Q: What does r2SCAN+D3(BJ)-ATM give for a neutral In-on-Hf antisite in HfRu2In (P4/mmm) (32-atom cell)?
A: The D(E) averaged from about 0.4 eV below to about 0.4 eV above E_F is 0.639 states/eV per atom.

Q: What does r2SCAN+rVV10 give for a neutral missing Cr atom (v_Cr) in Ta-Cr compound Ta₅Cr (Cmmm) (Ta-rich limit, 24-atom supercell)?
A: The defect formation energy is 2.96 eV.

Task: estimate the r2SCAN meta-GGA result for the (100) surface of CsAgCdTe₂ (cesium silver cadmium telluride) (I4̄m2) (film thickness 6.8 Å).
Answer: E_surf 0.35 J/m2

Q: What does HSE06 hybrid DFT give for the (100) surface of LaPtGa2Al (Imm2) (12.8 Å film)?
A: The D(E) averaged from about 0.2 eV below to about 0.2 eV above E_F is 0.439 states/eV per atom.

Task: estimate the vdW-DF3-opt2 result for the (001) surface of Pd2Te (I4/mmm) (16.5 Å film).
Answer: D(E) averaged from about 0.2 eV below to about 0.2 eV above E_F 0.566 states/eV per atom

Q: What does EAM (force field) give for the Ti-Ni-Cu compound Ti₂Ni₃Cu₃ (R32)?
A: The cell volume per atom is 13.2 Å³/atom.

Q: What does r2SCAN meta-GGA give for Cu₂Ga₂NiPdZr₂ (P4̄m2)?
A: The a-axis length is 4.358 Å and the lattice parameter c is 6.317 Å.

Task: estimate the r2SCAN meta-GGA result for the (101̄0) surface of Ir-Rh-Co-Al compound IrRh₂CoAl₄ (R3̄m) (film thickness 3.6 Å).
Answer: magnetization M 0.21 μ_B/atom

Q: What does DFT (PBEsol) give for the (110) surface of Sc-Ta-Fe compound ScTa₄Fe₅ (P4/mmm) (film thickness 6.4 Å)?
A: The calculated band gap E_g is 0.00 eV.

Q: What does DFT (PBEsol) give for the (001) surface of Fe-Sn compound Fe₈Sn (I4/mmm) (film thickness 5.3 Å)?
A: The D(E) averaged from about 0.2 eV below to about 0.2 eV above E_F is 1.079 states/eV per atom, the spin polarization near the Fermi level is -53.03 % and the maximum site-projected spin moment is 2.765 μ_B.

Task: estimate the r2SCAN+D3(BJ) result for a sheet of Hf3Ti2Se8Te2 (Cm) (2 layers).
Answer: mean nearest-neighbour (NN) spacing 2.623 Å, thickness between the outermost atoms 9.889 Å and mean spacing of neighbouring layers 6.359 Å

Q: What does r2SCAN meta-GGA give for Ta2Si (I4/mcm)?
A: The D(E) averaged from about 0.4 eV below to about 0.4 eV above E_F is 0.537 states/eV per atom.

Q: What does r2SCAN+rVV10 give for I substituting for Se (site 2 of 4) in InGa3Se4 (Pmm2) (1 in 16)?
A: The calculated largest E_g near the Fermi energy is 0.871 eV and the calculated energy of the lowest unoccupied state relative to the highest occupied state is 0.000 eV.

Q: What does DFT (PBEsol) give for Au at the Co position (Au_Co) (site 3 of 3) in Ir-Co-Pt compound IrCo₆Pt (Pmmm) (1 out of 24)?
A: The D(E) averaged from about 0.4 eV below to about 0.4 eV above E_F is 1.242 states/eV per atom, the spin polarization near the Fermi level is -37.87 %, the total magnetic moment per cell is 40.31 μ_B and the maximum site-projected spin moment is 1.803 μ_B.

Q: What does r2SCAN+D3(BJ)-ATM give for the (10-11) surface of CaIr2O6 (P-31m) (9.9 Å film) (remark: doubtful)?
A: The ionisation energy is 5.43 eV.

Task: estimate the BEEF-vdW result for the (101) surface of Ir-Ni-Sn compound IrNiSn₄ (P4/mmm) (film thickness 3.6 Å) (remark: doubtful).
Answer: D(E) averaged from about 0.2 eV below to about 0.2 eV above E_F 0.725 states/eV per atom

Q: What does DFT-LDA give for a neutral missing C atom (Va_C) (next to 6 Ti) in Ti₇VC₄ (titanium vanadium carbide) (R3m) (24-atom supercell)?
A: The D(E) averaged from about 0.4 eV below to about 0.4 eV above E_F is 0.806 states/eV per atom.

Task: estimate the BEEF-vdW result for HfSe₅ (hafnium selenide) (Cmcm).
Answer: lowest ω_opt(Γ) (< 0 if imaginary) 19.86 cm-1

Q: What does HSE06 hybrid DFT give for Ga at the Sn position (Ga_Sn) in Ba-In-Ir-Sn compound BaIn₂Ir₄Sn₄ (I4̄2m) (1 out of 12)?
A: The calculated largest E_g near the Fermi energy is 0.319 eV and the calculated energy of the lowest unoccupied state relative to the highest occupied state is 0.000 eV.

Q: What does HSE06 hybrid DFT give for the Sr-Au-Zn-Sn compound Sr₂Au₃Zn₄Sn (P4̄m2)?
A: The enthalpy of formation is -0.47 eV atom⁻¹.

Q: What does rVV10 give for a 2D form of MoNbS₃Se (Pm) (1 ML)?
A: The enthalpy of formation is -0.86 eV atom⁻¹.

Task: estimate the DFT (PBEsol) result for B at the Al position (B_Al) (site 2 of 4) in ordered In₀.₃₇₅Ga₀.₁₂₅Al₀.₅P (P3m1) (1 out of 12).
Answer: substitutional energy 1.96 eV

Q: What does PET-OMat-S (machine-learned potential) give for the (110) surface of V-Cr-Mn compound V₂CrMn (Fm3̄m) (film thickness 6.1 Å)?
A: The E_surf is 2.97 J/m2.

Task: estimate the DFT-LDA result for ordered NiSi₀.₈₇₅Ge₀.₁₂₅ (R3) (remark: doubtful: it includes the strain energy of another functional's geometry).
Answer: enthalpy of formation -0.45 eV atom⁻¹

Task: estimate the BEEF-vdW result for a neutral missing Cu atom (v_Cu) (site 1 of 5) in Co-Ni-Cu compound Co₂NiCu₅ (Pmm2) (32-atom simulation cell, with respect to the elemental phases) (remark: doubtful: it includes the strain energy of another functional's geometry).
Answer: defect formation energy 0.70 eV

Task: estimate the r2SCAN meta-GGA result for a neutral Ni-on-Se antisite (next to 2 Ni and 2 Pd) in Pd2NiSe4 (Imma) (28-atom cell).
Answer: avg. 1NN radial relaxation around the defect (+ outward, − inward) 0.003 Å and maximum atomic displacement in the host lattice 0.081 Å

Q: What does DFT (PBEsol) give for KLiRhF₆ (potassium lithium rhodium fluoride) (P312)?
A: The elastic stiffness constant C44 is 14.67 GPa, the maximum site-projected spin moment is 0.589 μ_B, the Poisson's ratio (Hill) is 0.309, the longitudinal acoustic velocity (polycrystalline average) is 3.748 km/s, the shear sound speed (polycrystalline) is 1.970 km/s and the elastic-constant Debye temperature T_D is 264.9 K.

Q: What does HSE12s give for a (10-10) film of Ca2Pd4InSn (about 8 Å thick, with Eu for the outermost Ca)?
A: The calculated band gap E_g is 0.00 eV.

Task: estimate the TM result for Pt substituting for Cu in Cu2In2Sb (C2/m) (1 in 12) (remark: doubtful: it includes the strain energy of another functional's geometry).
Answer: substitutional energy -0.91 eV

Q: What does GLLB-SC give for Cd2Si2SbAs3 (C2)?
A: The hole conductivity effective mass (directional harmonic mean) is 0.127 m_e.

Q: What does RS-DDH give for P substituting for As (site 3 of 3) in Al6As5Sb (P-4m2) (1 in 20)?
A: The calculated largest E_g near the Fermi energy is 1.699 eV and the calculated energy of the lowest unoccupied state relative to the highest occupied state is 1.699 eV.

Task: estimate the r2SCAN+rVV10 result for the (100) surface of high-pressure O₃U (film thickness 5.2 Å).
Answer: E_surf 0.71 J/m2